hybrid DFT (HSE06) run on YNi4GaAl2 (11-20) [R-3m], t_film = 8.0 Å finished: near-Fermi-level density of states (DOS, window half-width ≈ 0.2 eV) = 0.403 states/eV per atom
r2SCAN+SOC run on Hf3Si2 [P4/mbm] finished: near-Fermi-level density of states (DOS, window half-width ≈ 0.2 eV) = 0.637 states/eV per atom
DFT-PBEsol run on HfNb5C4 [C2/m], (100) surface, 13.2 Å film finished: near-Fermi-level density of states (DOS, window half-width ≈ 0.2 eV) = 0.581 states/eV per atom
DFT (LDA) run on Hf2Ni2Zn3 (100) [C2/m], t_film = 8.2 Å finished: near-Fermi-level density of states (DOS, window half-width ≈ 0.2 eV) = 0.804 states/eV per atom
rev-vdW-DF2 run on PdTa2Te6 [C2/m], 2D form, 2L finished: near-Fermi-level density of states (DOS, window half-width ≈ 0.2 eV) = 0.281 states/eV per atom
hybrid DFT (HSE06) run on SrAgIn [P-62m] finished: near-Fermi-level density of states (DOS, window half-width ≈ 0.2 eV) = 0.515 states/eV per atom
DFT (r2SCAN) run on TaNbWSi6 (100) [Fmm2], t_film = 6.9 Å finished: near-Fermi-level density of states (DOS, window half-width ≈ 0.2 eV) = 0.559 states/eV per atom
r2SCAN+D3(BJ) run on NbMo2S2Se4 [Cm] finished: near-Fermi-level density of states (DOS, window half-width ≈ 0.2 eV) = 0.372 states/eV per atom
DFT-PBEsol run on Mn4FeNi5 [P4/mmm] finished: near-Fermi-level density of states (DOS, window half-width ≈ 0.2 eV) = 0.778 states/eV per atom, near-EF spin polarization = -54.84 %, G_VRH = 56.26 GPa, E_Hill = 152.7 GPa, elastic constant C11 = 246.6 GPa, elastic constant C12 = 106.8 GPa
DFT (r2SCAN) run on TiZnGa (11-20) [P63/mmc], t_film = 6.3 Å finished: near-Fermi-level density of states (DOS, window half-width ≈ 0.2 eV) = 0.834 states/eV per atom
HSEsol run on V2IrTe6 (110) [C2/m], t_film = 7.7 Å finished: near-Fermi-level density of states (DOS, window half-width ≈ 0.2 eV) = 0.202 states/eV per atom, near-EF spin polarization = 30.94 %, largest on-site spin moment = 2.278 μB
DFT-PBEsol run on ZrTi3V2C6 (100) [C2/m], t_film = 13.7 Å finished: near-Fermi-level density of states (DOS, window half-width ≈ 0.2 eV) = 0.434 states/eV per atom
r2SCAN+rVV10+SOC run on La3GeN [P4/mbm], (100) surface, 7.0 Å film finished: near-Fermi-level density of states (DOS, window half-width ≈ 0.2 eV) = 1.232 states/eV per atom
hybrid DFT (HSE06) run on Co3PtNi2 [P3m1] finished: near-Fermi-level density of states (DOS, window half-width ≈ 0.2 eV) = 0.327 states/eV per atom, near-EF spin polarization = -32.08 %, largest on-site spin moment = 2.134 μB
hybrid DFT (HSE06) run on Mn2Pd6Ag (100) [C2/m], t_film = 8.2 Å (remark: not the ground state) finished: near-Fermi-level density of states (DOS, window half-width ≈ 0.2 eV) = 0.343 states/eV per atom, near-EF spin polarization = -26.55 %, largest on-site spin moment = 4.538 μB
DFT (r2SCAN) run on NbNi2Sn, thin (110)-oriented layer, film thickness ~11 Å finished: near-Fermi-level density of states (DOS, window half-width ≈ 0.2 eV) = 0.522 states/eV per atom
hybrid DFT (HSE06) run on LaRhSn (10-10) [P-62m], t_film = 6.4 Å finished: near-Fermi-level density of states (DOS, window half-width ≈ 0.2 eV) = 0.469 states/eV per atom
OFR2 run on Y2Pt4InAl [P-3m1] finished: near-Fermi-level density of states (DOS, window half-width ≈ 0.2 eV) = 0.527 states/eV per atom
DFT-PBEsol run on Au3Cu3Ga (0001) [P63/m], t_film = 6.7 Å finished: near-Fermi-level density of states (DOS, window half-width ≈ 0.2 eV) = 0.419 states/eV per atom
vdW-DF2 run on Ba2SrZn (110) [P4mm], t_film = 8.5 Å finished: near-Fermi-level density of states (DOS, window half-width ≈ 0.2 eV) = 1.358 states/eV per atom
TM run on Ti2MnTe6 [C2/m], 2D form, 2L finished: near-Fermi-level density of states (DOS, window half-width ≈ 0.2 eV) = 0.444 states/eV per atom, near-EF spin polarization = 20.21 %, largest on-site spin moment = 3.134 μB
r2SCAN+SOC run on TiIr2Ga [I4/mmm] finished: near-Fermi-level density of states (DOS, window half-width ≈ 0.2 eV) = 0.253 states/eV per atom, mean Fermi velocity ⟨vF⟩ = 7.279 10⁵ m/s
DFT (r2SCAN) run on α-Sr2VO4 [I4/mmm], (100) surface, 5.7 Å film finished: near-Fermi-level density of states (DOS, window half-width ≈ 0.2 eV) = 0.110 states/eV per atom, near-EF spin polarization = 99.47 %, largest on-site spin moment = 1.279 μB
r2SCAN+rVV10 run on BaIrNiSi2 (100) [I-4m2], t_film = 8.0 Å finished: near-Fermi-level density of states (DOS, window half-width ≈ 0.2 eV) = 0.503 states/eV per atom
HISS+SOC run on Rh2B [Pnnm] finished: near-Fermi-level density of states (DOS, window half-width ≈ 0.2 eV) = 0.477 states/eV per atom
r2SCAN+D3(BJ) run on Ti2PdN [R-3m] finished: near-Fermi-level density of states (DOS, window half-width ≈ 0.2 eV) = 0.542 states/eV per atom, mean Fermi velocity ⟨vF⟩ = 3.439 10⁵ m/s
DFT (r2SCAN) run on AuCu3In (001) [Imma], t_film = 12.7 Å finished: near-Fermi-level density of states (DOS, window half-width ≈ 0.2 eV) = 0.276 states/eV per atom
DFT-PBEsol run on Pd2Te3 [R-3m], (11-20) surface, 8.1 Å film finished: near-Fermi-level density of states (DOS, window half-width ≈ 0.2 eV) = 0.507 states/eV per atom
SOGGA run on Sc2N [R-3m], (11-20) surface, 9.6 Å film finished: near-Fermi-level density of states (DOS, window half-width ≈ 0.2 eV) = 1.040 states/eV per atom
DFT-PBEsol run on AgCu9 [C2/m], (100) surface, 4.0 Å film (remark: doubtful) finished: near-Fermi-level density of states (DOS, window half-width ≈ 0.2 eV) = 0.386 states/eV per atom
DFT-PBEsol run on Ti2Ta2Ru3Cu (11-20) [R3m], t_film = 10.9 Å finished: near-Fermi-level density of states (DOS, window half-width ≈ 0.2 eV) = 0.615 states/eV per atom
hybrid DFT (HSE06) run on Sc6IrSb2 [P-62m], (10-10) surface, 6.6 Å film finished: near-Fermi-level density of states (DOS, window half-width ≈ 0.2 eV) = 0.718 states/eV per atom